Calculated properties

vdW-DF run on Mn2CoAl [F-43m, cubic] (remark: doubtful: the moment doesn't fit the electron count, so bands are partly filled on this k-mesh) finished: maximum atom-resolved spin moment = 3.220 μ_B
DFT-PBEsol run on Tl2MnSnCl6 [R-3], (11-20) surface, 14.8 Å film (remark: not the ground state; doubtful: the result may have an error that comes from the set-up or the analysis) finished: maximum atom-resolved spin moment = 4.336 μ_B
HISS run on GdS2 (001) [P21/c, monoclinic], 11.6 Å film finished: maximum atom-resolved spin moment = 7.011 μ_B
DFT-HSE06 run on Co3CuAl2 [P4mm], neutral Al vacancy (next to 4 Al, 6 Co and 4 Cu), 24-atom cell finished: maximum atom-resolved spin moment = 1.961 μ_B